DFT results

Formula  Symmetry  Functional  Stiffness matrix element C11 [GPa]  Stiffness matrix element C12 [GPa]  Stiffness matrix element C13 [GPa]  Stiffness matrix element C22 [GPa]  Stiffness matrix element C23 [GPa]  Stiffness matrix element C33 [GPa]
TaNb2Au  Cmmm  r2SCAN  236  163  152  259  126  303